First-principles data

TaTiAlMo5 [I4mm] by RPA@r²SCAN -> formation enthalpy -0.06 eV/atom
trigonal Co3Pd2Ge3 [P3m1, trigonal] by r²SCAN (remark: doubtful: it includes the strain energy of another functional's geometry) -> formation enthalpy 0.08 eV/atom
triclinic Si3H10Cl2N2O4 [P-1, triclinic] by rVV10 -> formation enthalpy -0.18 eV/atom
rhombohedral NaLaIn2Cl6 [R3, rhombohedral] by WC (remark: doubtful: it includes the strain energy of another functional's geometry) -> formation enthalpy -1.63 eV/atom
monoclinic ordered Zr0.5Hf0.5Se2 [P2/m, monoclinic] by r²SCAN+rVV10 (remark: doubtful: it includes the strain energy of another functional's geometry) -> formation enthalpy -1.56 eV/atom
Ta8Ru3Cu [P4/mmm] by BEEF-vdW -> formation enthalpy -0.18 eV/atom
Ta2Ir2Zn [P4/mbm] by PBEsol -> formation enthalpy -0.33 eV/atom
tetragonal InGaAlTe4 [P-42_1m, tetragonal], P-4 atomic arrangement with 33% mixed pairs by vdW-DF2 (remark: doubtful: it includes the strain energy of another functional's geometry) -> formation enthalpy -0.29 eV/atom
Ag2CuAl4 [R3m] by HSE06 -> formation enthalpy -0.06 eV/atom
Mg6Si2NF [Fm-3m] by WC -> formation enthalpy -0.77 eV/atom
rhombohedral VMoS2Te2 [R3m, rhombohedral] by rev-vdW-DF2 -> formation enthalpy -0.62 eV/atom
orthorhombic In2BNAs2 [Imm2, orthorhombic] by SevenNet-l3i5 (machine-learned potential) -> formation enthalpy 0.00 eV/atom
orthorhombic Li2HgBr4 [Aem2, orthorhombic] by r²SCAN+SOC -> formation enthalpy -1.31 eV/atom
K2MnGeF6 [R-3] by PBEsol -> formation enthalpy -2.44 eV/atom
monoclinic NbSn2S3Te2Se [Cm, monoclinic] by r²SCAN+D3(BJ) -> formation enthalpy -0.38 eV/atom
rhombohedral CdIrF6 [R-3, rhombohedral] by r²SCAN -> formation enthalpy -1.98 eV/atom